{"formula": "formation of SiCl* and an adsorbed hydrogen atom from SiHCl* on silicon-terminated C49-type TiSi2(021) (Miller indices for a < c < b)", "xc": "rev-vdW-DF2", "remark": "not checked against measurements", "reaction energy (each species adsorbed separately) [eV]": -0.48}
{"formula": "clean Si(001)-(2×1)", "case": "reaction C2H2(g) → C2H2* (addition to dangling bonds; one C atom bonds to each site) at the two atoms of one dimer (bare Si and bare Si), in-plane supercell area 2.36 nm²", "xc": "RPBE//r²SCAN+rVV10", "remark": "not checked against measurements", "reaction energy (from the separated reactants to the product) [eV]": -2.34}
{"formula": "the reaction Al(C2H5)3Cl* + TiCpCl2* → Ti(C2H5)CpCl2* + Al(C2H5)2Cl* on Al-terminated γ-TiAl(110)", "xc": "rev-vdW-DF2", "remark": "this method puts whole depositions too far uphill", "reaction energy (each species adsorbed separately) [eV]": 0.14}
{"formula": "reaction Ni(dmap)2* → Ni(dmap)* + dmap* on Si-terminated NiSi2(111)", "case": "dmap: 1-dimethylamino-2-propoxide", "xc": "r²SCAN+rVV10//rev-vdW-DF2", "remark": "this method puts whole depositions too far uphill", "reaction energy (each species adsorbed separately) [eV]": -3.60}